Computed values

Crystal & Space group & System & Method & Result \\
\hline
rhombohedral Na2KSbCl6 & #146 & magnesium-on-sodium substitution (MgNa) (site 1 of 2), 1 in 8 & HSE06 & theoretical widest gap near the Fermi level 3.592 eV; theoretical gap between filled and empty levels 0.000 eV; net spin moment of the cell 1 μB; largest spin moment on one atom 0.131 μB \\
tetragonal ScYTe & #129 & neutral antisite scandium on the yttrium sublattice (ScY), 24-atom cell & r2SCAN & density of states within about 0.4 eV of the Fermi level 0.811 states/eV per atom \\
monoclinic In2PdLa2(110) surface & #12 & 11.2 Å film & optPBE-vdW & work function 3.2 eV \\
orthorhombic TlLi2AsSe2S2 & #42 & - & HSE06 & mean electron mass 0.90 electron masses \\
Zn2Hg2TeSe3 & Cm & - & r2SCAN & lattice constant a 7.336 Å; lattice constant b 4.240 Å; lattice constant c 14.33 Å; density 6.780 g/cm³; mean distance to the nearest neighbour 2.566 Å; mean distance from Te to its 4 nearest neighbours 2.738 Å \\
triclinic In4Sc4Y5 & #2 & zirconium-on-scandium substitution (ZrSc), 1 in 8 & r2SCAN & density of states within about 0.4 eV of the Fermi level 0.933 states/eV per atom \\
monoclinic Ba2P7I & #11 & neutral barium monovacancy (VBa) (next to 1 I and 10 P), 40-atom cell, from the pure elements & r2SCAN & defect formation energy 6.2 eV \\
Ru2Si & C2/m & (001) surface, 21.7 Å film & r2SCAN & mean distance to the nearest neighbour 2.391 Å; distance between the film's outermost nuclei 19.84 Å; shortest distance between two atoms 2.293 Å \\